Simulation summary

formula	space group	theory	remark	mixing enthalpy with respect to Pm-3m ScAg and Pm-3m ScCu [meV per atom]
AgCuSc2	P4/mmm	DFT-LDA	doubtful: the cell and its end members may not have kept one structure	27.77